DFT results

Calculations on Li₂Ca₂US₆ [C2/m, #12] with r2SCAN shifted to the HSE06 gap yield an index of refraction at 589 nm for light polarized perpendicular to the ab-plane of 2.45, a refractive index along the a axis at 589 nm of 2.47 and a RI at 589 nm (along b) of 2.56.

Calculations on YInGeS4 [P21] with r2SCAN+rVV10 shifted to the HSE06 gap yield a RI at 589 nm (along b) of 2.70, a refractive index at 589 nm nearly normal to the bc plane of 2.75 and a refractive index (589 nm, 8° from c) of 2.93.

Calculations on CrGeMoO6 [P42nm] with r2SCAN+U shifted to the HSE06 gap yield a refractive index for 589 nm light polarised normal to the c axis of 2.56 and a n_c(589 nm) of 2.61.

Calculations on C₁₆H₁₀O₂S [P1̄, #2] with r2SCAN+rVV10 shifted to the HSE06 gap yield a refractive index (589 nm, 44° from c) of 1.74, a real part of the refractive index at 589 nm with the electric field 42° off the a axis of 2.21 and a 589 nm refractive index along an indicatrix axis inclined at 15° to b of 2.58.

Calculations on Li3FeIrO5 [P-1] with r2SCAN+U shifted to the HSE06 gap yield a refractive index (589 nm, 36° from c) of 1.92, a 589 nm refractive index along an indicatrix axis inclined at 24° to b of 2.04 and a real part of the refractive index at 589 nm with the electric field 5° off the a axis of 2.23.

Calculations on Ta₃SeI₄Br₃ [P3m1, #156] with r2SCAN+rVV10 shifted to the HSE06 gap yield a refractive index for 589 nm light polarised normal to the c axis of 2.76 and a n_c(589 nm) of 2.92.

Calculations on Na2Mg2NiH6 [Pnma] with r2SCAN shifted to the HSE06 gap yield a refractive index along the a axis at 589 nm of 2.24, a RI at 589 nm (along b) of 2.44 and a n_c(589 nm) of 2.10.

With r2SCAN+rVV10 shifted to the HSE06 gap, we obtain for TlSeS [C2, #5] an index of refraction at 589 nm for light polarized perpendicular to the ab-plane of 3.61, a RI at 589 nm (along b) of 4.13 and a refractive index along the a axis at 589 nm of 4.35.

Calculations on AgBiZrS₄ [Imma, #74] with r2SCAN shifted to the HSE06 gap yield a refractive index along the a axis at 589 nm of 3.60, a RI at 589 nm (along b) of 3.56 and a n_c(589 nm) of 3.71.

With r2SCAN+rVV10 shifted to the HSE06 gap, we obtain for C₁₄H₁₄Cl₂Zr [C2/c, #15] a n_c(589 nm) of 1.87, a RI at 589 nm (along b) of 1.92 and a refractive index at 589 nm normal to the bc plane of 2.06.

Calculations on C₁₃H₁₆N₄O₂ [P1̄, #2] with r2SCAN+rVV10 shifted to the HSE06 gap yield a 589 nm refractive index along an indicatrix axis inclined at 22° to b of 1.53, a real part of the refractive index at 589 nm with the electric field 28° off the a axis of 1.97 and a refractive index (589 nm, 26° from c) of 1.98.

Calculations on Ra₂LaCu₂CoO₇ [Pmmm, #47] with r2SCAN+U shifted to the HSE06 gap yield a refractive index along the a axis at 589 nm of 3.28, a RI at 589 nm (along b) of 3.70 and a n_c(589 nm) of 2.73.

Calculations on C₂₀H₁₅NO₃ [P1̄, #2] with r2SCAN+rVV10 shifted to the HSE06 gap yield a refractive index at 589 nm nearly normal to the bc plane of 1.73, a refractive index (589 nm, 25° from c) of 2.11 and a 589 nm refractive index along an indicatrix axis inclined at 41° to b of 2.27.

Calculations on CsSeH [P2₁/m, #11] with r2SCAN+rVV10 shifted to the HSE06 gap yield a n_c(589 nm) of 1.89, a RI at 589 nm (along b) of 1.89 and a refractive index along the a axis at 589 nm of 2.00.

Calculations on Na₃Ac₂BiS₆ [C2/m, #12] with r2SCAN+rVV10 shifted to the HSE06 gap yield an index of refraction at 589 nm for light polarized perpendicular to the ab-plane of 2.43, a refractive index along the a axis at 589 nm of 2.58 and a RI at 589 nm (along b) of 2.58.

With r2SCAN shifted to the HSE06 gap+SOC, we obtain for Tl₃Mg₂Br₇ [Cmmm, #65] a refractive index along the a axis at 589 nm of 2.14, a RI at 589 nm (along b) of 2.12 and a n_c(589 nm) of 2.17.

With r2SCAN+rVV10 shifted to the HSE06 gap, we obtain for TiSnS3 [Pnma] a refractive index along the a axis at 589 nm of 4.15, a RI at 589 nm (along b) of 4.22 and a n_c(589 nm) of 3.92.

With r2SCAN shifted to the HSE06 gap+SOC, we obtain for K2YbMgP2 [P-4m2] a refractive index for 589 nm light polarised normal to the c axis of 2.33 and a n_c(589 nm) of 2.37.

Calculations on MnSn₂SbTe₅ [Cmc2₁, #36] with r2SCAN+rVV10 shifted to the HSE06 gap yield a refractive index along the a axis at 589 nm of 3.72, a RI at 589 nm (along b) of 4.42 and a n_c(589 nm) of 4.11.

With r2SCAN+rVV10 shifted to the HSE06 gap, we obtain for VSe2 [Fmm2] a refractive index along the a axis at 589 nm of 3.87, a RI at 589 nm (along b) of 3.44 and a n_c(589 nm) of 3.94.

Calculations on Sr4BiSbBr2 [P2/m] with r2SCAN+rVV10 shifted to the HSE06 gap yield a RI at 589 nm (along b) of 2.99, a n_c(589 nm) of 3.00 and a refractive index at 589 nm normal to the bc plane of 3.14.

With r2SCAN+rVV10 shifted to the HSE06 gap, we obtain for Rb₂NiSb₂ [Cmcm, #63] a refractive index along the a axis at 589 nm of 3.19, a RI at 589 nm (along b) of 3.14 and a n_c(589 nm) of 4.06.

Calculations on C₂₂H₁₄O₃ [P1̄, #2] with r2SCAN+rVV10 shifted to the HSE06 gap yield a refractive index (589 nm, 12° from c) of 1.81, a real part of the refractive index at 589 nm with the electric field 39° off the a axis of 1.92 and a 589 nm refractive index along an indicatrix axis inclined at 23° to b of 2.04.

Calculations on YBi₃Mo₂O₁₂ [C2/c, #15] with r2SCAN shifted to the HSE06 gap yield a RI at 589 nm (along b) of 2.29, a refractive index (589 nm, 6° from c) of 2.34 and a refractive index at 589 nm nearly normal to the bc plane of 2.37.